PBE predicts that CdNiPt2 (space group C2/m) ((010) biaxial strain, ε = +0.5%) has a computed E_gap of 0.0 eV. SevenNet-0 (machine-learned potential) gives SnGe2Si2 (space group Cm) (+0.5% biaxial strain in the (001) plane) a strain-induced change in total energy of 0.302 meV/atom and an average in-plane stress (tensile positive) of 0.406 GPa. BLYP gives tetrataenite (FeNi) ((100) biaxial strain, ε = +3%) a minimum optical phonon frequency ω_min at the Γ point (imaginary modes negative) of 151.8 1/cm. r2SCAN gives SnSi4C5 (space group P3m1) (under 1.5 GPa pressure) an average volume per atom of 11 A^3/atom.